DFT results

beta-MoGe2 (I4/mmm) was studied in GGA-PBE, where its near-Fermi-level density of states (DOS, window half-width ≈ 0.2 eV) equals 0.255 states/eV per atom and its average electron speed at the Fermi level equals 3.866 10⁵ m/s.
ZrTiS4 (I-4m2) (-1% biaxial strain parallel to (110)) was studied in GGA-PBEsol (remark: doubtful), where its near-Fermi-level density of states (DOS, window half-width ≈ 0.2 eV) equals 0.107 states/eV per atom.
Within r²SCAN, Co2TiAl4 (Cm) (-1.5% uniaxial strain along [001]) is found to have a near-Fermi-level density of states (DOS, window half-width ≈ 0.2 eV) of 0.555 states/eV per atom, an E(ε) − E(0) of 1.454 meV per atom and a uniaxial tensile stress (negative in compression) of -2.292 GPa.
PbSrGe2O6 (P4/mmm) was studied in GGA-PBE (remark: doubtful), where its near-Fermi-level density of states (DOS, window half-width ≈ 0.2 eV) equals 0.027 states/eV per atom.